With r2SCAN+rVV10, we obtain for the (10-10) facet of Sc2Co3Ga intermetallic (P63/mmc, hexagonal) (12.9 Å thick layer) a magnetic moment of 0.65 Bohr magnetons per atom.
With GGA-PBEsol, we obtain for YU3Bi4 intermetallic (Pm-3m, cubic) a magnetic moment of 1.02 Bohr magnetons per atom.
Calculations on the (010) surface of TiHf2NbO8 (Cmmm) (10.2 Å film) with r²SCAN yield a magnetic moment of 0.03 Bohr magnetons per atom.
With GGA-PBEsol, we obtain for the (110) facet of TaFeRhZn intermetallic (F-43m, cubic) (10.6 Å thick layer) a magnetic moment of 0.14 Bohr magnetons per atom.